{"compound": "Sc2Te3", "space_group": "P-1, triclinic", "method": "r2SCAN+rVV10", "Bader volume averaged over Sc sites [Å^3]": 11.7, "Bader volume averaged over Te sites [Å^3]": 41.8}
{"compound": "IrPdPt6", "space_group": "P4/mmm, tetragonal", "method": "r2SCAN", "bare intraband plasma frequency ħω_p [eV]": 6.36, "minimum unscreened ħω_p over polarizations [eV]": 5.38, "localized surface plasmon resonance quality factor −ε1/ε2 at 633 nm": 1.0, "percentage of solar radiation absorbed by an opaque slab [%]": 20, "visible transmittance T_vis at a film thickness of 10 nm [%]": 15, "spectral extent of optical hyperbolicity [eV]": 0.00}
{"compound": "Sc2IrIn", "space_group": "P4/mmm", "system": "193Ir Mössbauer spectrum", "method": "r2SCAN", "chemical isomer shift of Ir relative to iridium metal [mm/s]": 1.42}
{"compound": "InAlSb2", "space_group": "P-4m2", "method": "r2SCAN+rVV10", "Al–Sb nearest-neighbor distance [Å]": 2.68, "In–Sb nearest-neighbor distance [Å]": 2.81}